Simulation summary

r²SCAN (Freysoldt) gives fourfold-coordinated vacancy adjacent to Sn and Ga in Y2O3 at Δμ(O) = −2 eV a thermal ionization energy of the first trapped electron of 2.80 eV and a first-electron optical trap depth of 4.33 eV.
HSE06 predicts that threefold-coordinated oxygen vacancy in HfO2 at Δμ(O) = −2 eV has a thermal ionization energy of the first trapped electron of 2.10 eV, a relaxation energy for the first trapped electron of 1.28 eV, a first-electron optical trap depth of 3.38 eV, an effective correlation energy U of 0.515 eV and a BE of 0.000 eV.
HSE06 predicts that complex of four-coordinated F with neighboring Ge and Sr atoms in ZrO2 under Δμ(O) = −1.7 eV conditions has a thermal ionization energy of the first trapped electron of 1.25 eV and a first-electron optical trap depth of 2.71 eV.